When LaY [R-3m] is calculated with PBEsol, the Allen–Dynes logarithmic average frequency is 7.8 meV, the London penetration depth λ_L in the clean limit is 77 nm, the ξ_0 (clean limit) is 38 nm, the relative width of the superconducting gap distribution on the Fermi surface is 40 % and the λ × mean-squared phonon energy is 79 meV².